First-principles data

Formula	Symmetry	Functional	Result
hexagonal Cu₆InSn	P6̄m2, no. 187	SevenNet-l3i5 (machine-learned potential)	lowest zone-center optical phonon frequency (negative if imaginary) 66.19 cm⁻¹
hexagonal Cs₄RbKBi₂	P6̄, no. 174	HSE06 hybrid DFT	theoretical density 4.057 g/cm^3; avg. NN distance r_NN 3.873 Å; cell length a 11.17 Å; lattice constant c 12.20 Å